| compound | symmetry | case | theory | remark | nearest-neighbour Ru–Se distance, charge state +3 [angstrom] |
|---|---|---|---|---|---|
| monoclinic As$_{2}$Se$_{3}$ | C2/m, no. 12 | interstitial ruthenium ($\mathrm{Ru_{i}}$) | r2SCAN+rVV10 | the guest may have taken a host atom's site | 2.48 |